Computed values

Pt3Si2 in R-3m by optPBE-vdW → calculated energy gap 0.00 eV